Calculated properties

Task: estimate the rev-vdW-DF2 result for CH2C adsorbed on Al-terminated Al3Ti(110) precovered with 10.7 C per nm² (1.4 nm² cell) (remark: the surface itself rearranges; the layer rearranges into a lower form than its reference; the layer has a lower arrangement that the search missed; may include a further rebuilding of the surface).
Answer: work function shift upon adsorption -0.24 eV and highest harmonic wavenumber of the adsorbate 2956 cm⁻¹

Q: What does rev-vdW-DF2 give for the transition state for diffusion of H into the Al-terminated θ-CuAl2(001) surface (H coverage 1.4 × 10¹⁴ cm⁻², lowest-energy adsorption site ↔ lowest-energy subsurface site no deeper than 2.15 Å)?
A: The maximum atomic displacement d<sub>max</sub> in the host is 0.40 Å and the E<sub>strain</sub>(host) is 0.35 eV.

Task: estimate the r2SCAN molecular dynamics result for one impact of a neutral 35 eV Ar atom on (100) face of TiN with no adsorbed species (normal incidence, aim offset 0.1 Å from the highest Ti atom, miss distances 0.10 Å from Ti at 0.2 Å depth and 0.10 Å from N at 2.2 Å depth, slab 0 K, depth below the host's highest atom, negative above) (remark: one trajectory, not a mean).
Answer: substrate kinetic energy E<sub>k</sub> at 37.7 fs 16.61 eV, substrate kinetic energy E<sub>k</sub> at 55.4 fs 12.74 eV, substrate kinetic energy E<sub>k</sub> at 71.8 fs 9.44 eV, substrate kinetic energy E<sub>k</sub> at 88.1 fs 10.94 eV, substrate kinetic energy E<sub>k</sub> at 104.8 fs 13.06 eV and substrate kinetic energy E<sub>k</sub> at 119.7 fs 16.54 eV

Q: What does G0W0@ωB97X-D3(BJ)//ωB97X-D3(BJ) give for gaseous GeEt3Cl (name: chlorotriethylgermane)?
A: The vertical ionization energy from occupied level 1 (counted from the HOMO, degenerate levels as one) is 10.1 eV, the vertical ionization energy from occupied level 2 (counted from the HOMO, degenerate levels as one) is 11.4 eV, the vertical ionization energy from occupied level 3 (counted from the HOMO, degenerate levels as one) is 11.7 eV, the vertical ionization energy from occupied level 4 (counted from the HOMO, degenerate levels as one) is 12.7 eV, the vertical ionization energy from occupied level 5 (counted from the HOMO, degenerate levels as one) is 13.0 eV and the vertical ionization energy from occupied level 6 (counted from the HOMO, degenerate levels as one) is 13.2 eV.

Q: What does HSE06 on r2SCAN+rVV10 geometries give for a free-standing (011) film of 8 cation layers cut from polar orthorhombic (Pca21) ZrO2 (polar axis c, with 3 × (O replaced by NH) on each face per 38 Å² cell) (remark: not checked against measurements; the bare film is only metastable; sensitive to the arrangement of H)?
A: The IE shift vs. bare film (from bulk E<sub>v</sub>, avg. of both faces) is -0.95 eV.

Task: estimate the r2SCAN with a full core hole result for an O atom (neighbours Ga at 1.86 Å (which has 4 O), Ga at 1.89 Å (5 O), In at 2.10 Å (5 O); 2.72 Å from the defect) at an O vacancy (charge 0; the missing O was bonded to 2 Ga; nearest metals Ga at 1.6 Å, Ga at 1.7 Å, Ga at 2.6 Å, In at 3.3 Å and In at 3.5 Å) in a-InGaO (In:Ga = 1:2) (remark: such values missed their lab check; a learned potential made the glass).
Answer: chemical shift of the O K absorption edge onset vs. the same atom with the defect absent -0.03 eV and change in oxygen K-edge X-ray absorption centroid energy from that of the same atom without the defect 0.25 eV

Q: What does r²SCAN give for Mg on Hf's site next to interstitial Li in monoclinic HfO2 (P21/c) (in its lowest form at each charge) (remark: not checked against measurements)?
A: The minimum eigenvalue of the elastic dipole tensor P(q = -1), electron chemical potential at the VBM (positive for a defect that expands the host) is -3.4 eV, the middle of the three eigenvalues of the elastic dipole P, charge state q = -1, Fermi level pinned at the VBM, P > 0 for expansion is 1.1 eV and the largest elastic dipole eigenvalue at charge -1, Fermi energy at the valence-band maximum (positive if the lattice expands) is 7.2 eV.

Task: estimate the HSE06 ΔSCF on r2SCAN+rVV10 geometries result for an O atom (in a molecule with no bond to the surface; bonded to S; accepting an H bond from O; one of 2 alike) of intact adsorbed MeSO3H on Si(100)-(2×1) with one OH and one H coadsorbed on each dimer in a non-alternating arrangement along the row (at a coverage of 0.85/nm²) (remark: its lab check passed, but had no case like this; the surface is metastable, as it has a lower form; at best metastable, as a reacted form is lower).
Answer: O 1s core-level binding energy (CLBE, from the surface's pre-adsorption vacuum level, aligned to one measured peak) 537.20 eV

Task: estimate the LDA result for an antiparallel bilayer of Bi2SeTe2 sliding from AbCaB CbAcB to AbCaB AcBaC stacking (stacking notation starts at the bottom, capitals mark anions) (remark: not checked against measurements).
Answer: shear domain-wall energy per unit length in the FK model 0.989 eV/nm, FK-model line energy of a tensile stacking boundary 1.622 eV/nm and tensile domain wall thickness in the FK model 4.93 nm

Task: estimate the transition-state theory with Eckart tunneling on PBE0-D3(BJ)//ωB97X-D3(BJ) result for the gas-phase ligand exchange Hf(C2H5)Cl3 + Zn(C2H5)2 → Hf(C2H5)2Cl2 + Zn(C2H5)Cl (remark: not checked against measurements; a lower saddle may exist; part of the path wasn't followed, so the barrier may be higher; overstated, as the saddle lies below the reactants).
Answer: log₁₀ of the second-order rate constant (cm³ molecule⁻¹ s⁻¹) in the infinite-pressure limit at 100 °C -16.6, log₁₀ of the second-order rate constant (cm³ molecule⁻¹ s⁻¹) in the infinite-pressure limit at 200 °C -16.5, log₁₀ of the second-order rate constant (cm³ molecule⁻¹ s⁻¹) in the infinite-pressure limit at 300 °C -16.4 and log₁₀ of the second-order rate constant (cm³ molecule⁻¹ s⁻¹) in the infinite-pressure limit at 400 °C -16.3

Task: estimate the PBEsol ΔSCF on r2SCAN geometries result for a N–Si defect pair (N<sub>O</sub>–Si<sub>La</sub>) in hexagonal La<sub>2</sub>O<sub>3</sub> (charge 0, on the O site with 4 La at 2.37 to 2.45 Å, atom: O with 1 Si at 1.68 Å and 3 La at 2.64 to 2.73 Å, 1.7 Å from the defect) (remark: such values missed their lab check).
Answer: O 1s BE shift referenced to the same crystallographic site in the pristine host 0.70 eV and ΔE<sub>B</sub>(O 1s) relative to the perfect-crystal O site average 0.83 eV

Task: estimate the r²SCAN result for Be on Si's site next to Ti on Si's site in 4H-SiC (P63mc) (on the hexagonal site of Si and the quasi-cubic site of Si, net spin 1 μB at charge -1 and 0 μB at charge -2) (remark: such energies were too low in their lab check).
Answer: photon energy of vertical emission on electron capture at charge -1, if radiative 1.28 eV, vertical optical transition energy for electron ionization at q = -2 2.09 eV, vertical transition energy for radiative hole capture, initial charge state -2 0.52 eV and E<sub>abs</sub> for hole photoemission to the valence band from q = -1 (vertical) 1.33 eV

Task: estimate the harmonic transition-state theory on r2SCAN+rVV10//rev-vdW-DF2 result for the elementary step Si<sub>2</sub>H<sub>6</sub>(ads) + I(ads) → SiH<sub>3</sub>SiH<sub>2</sub>(ads) + HI(ads) on Si-terminated NbSi<sub>2</sub>(10-12) at a precoverage of 5.2 I nm⁻² (1.53 nm² surface supercell) (remark: the same calculation in rev-vdW-DF2 missed its lab check on clean surfaces' barriers; the layer rearranges into a higher form than its reference, and a lower one may exist; the barrier may be too high, as the path starts above the reactants' lowest state).
Answer: log10 of the backward rate constant in site⁻¹ s⁻¹ at 300 °C and unit coverages -12.5

Task: estimate the r2SCAN with HSE06 band edges + a polaron self-interaction correction result for Sr on Zr's site in HfZrO4 (P21) (an ordered alloy) (remark: a charge may not be stable; such peaks were too low in GaN).
Answer: peak photon energy emitted if electron capture by the -1 charge state is radiative 3.11 eV

Q: What does HSE06 give for a Ca–Zn defect pair (Ca<sub>Ga</sub>–Zn<sub>Ga</sub>) in monoclinic Ga<sub>2</sub>O<sub>3</sub> (charge -1, spin 1/2, on the Ga site with 4 O at a mean 1.84 Å and the Ga site with 6 O at a mean 2.00 Å, about C1 symmetry, nucleus: Ga with 4 O at 1.83 to 1.87 Å, 3.38 Å from the atom with the most spin) (remark: the isotropic part lacks core polarization)?
A: The gallium-69 hyperfine parameter along the principal axis of weakest coupling is -15.6 MHz, the intermediate-magnitude principal value of the ⁶⁹Ga hyperfine tensor is -16.7 MHz and the largest-magnitude principal value of the ⁶⁹Ga hyperfine tensor is -17.0 MHz.

Q: What does rev-vdW-DF2 give for the band of the C-H stretch of CH bonded to two C and Hf (5 modes per cell) at the reacting site before the step O-H* + (O)2Hf(C5H5)(NMe2)* → (O)3Hf(C5H5)* + HNMe2 (earlier: HfCp(NMe2)3 binds at O-H and loses NMe2 as HNMe2, then the grafted group loses NMe2 as HNMe2 to another O-H) on SiO<sub>2</sub> (amorphous, surface OH: 4.1 nm⁻²) (1.5 nm² supercell) (remark: one small patch, and a learned potential made the glass)?
A: The mean bond distance of the stretching bonds is 1.090 Å.

Q: What does PBEsol on HSE06 geometries give for a W interstitial in GaN (charge +1, spin 1/2, about Cs symmetry, nucleus: Ga with 2 N at 1.87 to 1.89 Å and 1 W at 2.34 Å, 2.34 Å from the atom with the most spin, mean of 2 alike)?
A: The ⁶⁹Ga nuclear quadrupole coupling eQV_zz/h is 96.8 MHz and the atomic spin population (Voronoi partitioning) is 0.047 electrons.

Task: estimate the r2SCAN on r2SCAN+rVV10 geometries result for one Kr atom in Zr<sub>2</sub>Al<sub>2</sub>O<sub>7</sub> with an amorphous structure (at one cell's bottleneck, in a ring of 2 Al, 3 Zr and 5 O atoms, centred 1.44 Å from the nearest atom of the undisturbed glass, closest contact Kr to O 2.47 Å) (remark: not checked against measurements; a learned potential made the glass; bonds of the glass change; a lower path may be missing).
Answer: activation energy for permeation, from the gas phase to the top of the easiest path through the glass 7.60 eV and diffusion activation energy E<sub>D</sub> (maximum along the most favourable pathway through the glass, measured from the most stable site) 4.44 eV

Task: estimate the PBEsol result for the band of the Ga-C stretch of CH3 bonded to Ga (one mode per cell) at the reacting site after the step GaMe3 → GaMe2* + Me* on bare Mo(110) surface (1.1 nm² supercell) (remark: not checked against measurements; the product may have lower forms).
Answer: I<sub>IR</sub> per cell (E ⊥ surface) 6.2 km/mol

Q: What does transition-state theory on PBEsol with r2SCAN+rVV10's prefactor give for a single Ni adatom on Al(111) under 1.5% of biaxial tension (remark: not checked against measurements; only a scale, as the barrier is under 3 kT)?
A: The site-to-site jump frequency per path along the easiest direction at 250 °C is 2e+11 s⁻¹ and the site-to-site jump frequency per path along the easiest direction at 400 °C is 3.7e+11 s⁻¹.

Q: What does r2SCAN+rVV10 give for a substrate-free ZrO<sub>2</sub> film 6 cation layers thick, cut parallel to the (001) plane of the monoclinic P21/c crystal (bare 2×1 supercell of 54 Å² with 1 Al substituting for Zr and 1 interstitial H, dopants in the surface cation layer) (remark: this method missed its lab check; includes a lasting rearrangement of the host)?
A: The dopant site energy relative to the mid-film position (negative = more stable) is -1.586 eV per Al.

Task: estimate the HSE06 result for an N-vacancy center plus extra F in the near-interface region of the Si<sub>3</sub>N<sub>4</sub>/Si(001) structure (at a depth of 0.3 Å in amorphous Si<sub>3</sub>N<sub>4</sub> from interface 1) (remark: one site in one model; the carrier is trapped on other atoms nearby; the defect moves or rebonds away from this site; includes a wider rearrangement of the stack; its depth differs with its charge; not checked against measurements).
Answer: energy required to remove the F atom to a free neutral atom at fixed defect charge 0 6.67 eV

Q: What does CCSD(T)//ωB97X-D3(BJ) give for the gas-phase reaction Rh(CH<sub>2</sub>CHCH<sub>2</sub>)(CO)<sub>2</sub> + PH<sub>3</sub> → Rh(PH<sub>2</sub>)(CO)<sub>2</sub> + CH<sub>3</sub>CHCH<sub>2</sub> (remark: the same calculation in ωB97M-V missed its lab check on activation energies; its basis overbinds saddles with such heavy atoms, so the barrier is probably too low)?
A: The TS enthalpy at 298 K relative to separated reactants (singlet pathway, step 2 of 2) is 76.7 kJ/mol.

Task: estimate the r2SCAN+rVV10//rev-vdW-DF2 result for the surface reaction SiH<sub>2</sub>I<sub>2</sub>* → SiH<sub>2</sub>I* + I* over IrSi(011), Si-terminated, axes b < a < c, with a preadsorbed F density of 5.1 per nm² (1.57 nm² surface supercell) (remark: the same calculation in rev-vdW-DF2 missed its lab check on clean surfaces' barriers; a bond is so stretched that an adsorbate may be little more than its pieces; an adsorbed state may be short-lived).
Answer: E<sub>a</sub> of the reverse step, with the products adsorbed apart as the reference 2.80 eV

Q: What does HSE06 on r2SCAN geometries give for a Zn atom (neighbours O at 2.01, 2.02, 2.03 and 2.07 Å; nearest metal Ga at 2.73 Å; 2.53 Å from the defect) at an O vacancy holding one H (charge 0; as H on metal; the missing O was bonded to 2 Ga and 1 Zn; nearest metals Ga at 1.7 Å, Ga at 1.9 Å, Zn at 2.6 Å, Ga at 3.0 Å and Ga at 3.2 Å) in amorphous oxide with a metal composition of In:Ga:Zn = 1:2:1 (remark: a learned potential made the glass; it may ionize in a larger cell; this form is never the stable one in HSE06)?
A: The s-projected atomic spin population (PAW sphere) is 0.022 electrons, the p-electron spin moment of the atom within its PAW sphere is 0.022 electrons and the d component of the site-projected spin magnetisation (PAW sphere) is 0.016 electrons.

Task: estimate the PBEsol result for the band of the Ge-H stretch of GeH bonded to three Ge (one mode per cell) at the reacting site after the step SiH3CH3(g) → SiH2CH3* + H* (at the two atoms of one dimer (bare Ge and bare Ge)) on clean Ge(001)-2×1 (2.6 nm² cell) (remark: not checked against measurements; the product may have lower forms; rough, from few k-points).
Answer: in-plane IR intensity per cell (x + y) 16 km/mol

Task: estimate the r2SCAN+rVV10 result for the ligand transfer O* + NbCl5 → O-NbCl4* + Cl*, which hands Cl to a top Sn atom (originally bonded to 5 O) on clean rutile SnO<sub>2</sub>(110) surface (surface unit cell of 1.29 nm²) (remark: sensitive to the slab's thickness).
Answer: d_Cl-Sn (new bond, product) 2.36 Å and d_Nb-O (new bond, product) 1.85 Å

Task: estimate the r²SCAN result for I trapped at a vacancy of Ir in IrAl (Pm-3m) (remark: not checked against measurements; the real crystal is probably full of vacancies, unlike this ideal one; the small cell strains the interstitial, raising its energy).
Answer: log10 of the vacancy concentration per host atom required to trap 50% of the I at 100 °C -85.5, log10 of the vacancy concentration per host atom required to trap 50% of the I at 400 °C -47.3 and log10 of the vacancy concentration per host atom required to trap 50% of the I at 800 °C -29.6

Task: estimate the r2SCAN with HSE06 band edges result for Pt on the Ce site in cubic CeO<sub>2</sub> (growth conditions chosen to minimise the dopant's formation energy, chemical potentials of 0 eV (Pt) and -8.97 eV (Ce) referenced to the elements) (remark: an unsure finite-size correction; not checked against measurements).
Answer: formation energy (charge +6, Fermi level at VBM) -3.61 eV

Task: estimate the RPBE//rev-vdW-DF2 result for CH<sub>2</sub>C(OH)CHCO(a) → CH<sub>2</sub>C(O)CHCO(a) + H(a) on the Pt(111) facet.
Answer: activation energy from the adsorbed reactant 0.63 eV and transition-state energy referenced to the vapor-phase reactant -0.79 eV

Task: estimate the r2SCAN+rVV10 with HSE06 band edges result for Be on As's site in monoclinic As2Se3 (P21/c) (on the 4e site with 3 Se neighbours at a mean 2.42 Å, with the pure elements as reservoirs) (remark: not checked against measurements).
Answer: defect formation energy E^f for a mid-gap Fermi level -0.53 eV and equilibrium charge state for a mid-gap Fermi level -1 e

Task: estimate the r2SCAN with HSE06 band edges + a polaron self-interaction correction result for Sr on Al's site in GaAl7N8 (Cm) (an ordered alloy, on the 2a site with 4 N neighbours at a mean 1.90 Å) (remark: such peaks were too low in GaN; this method missed its lab check on levels).
Answer: peak photon energy emitted if electron capture by the 0 charge state is radiative 2.80 eV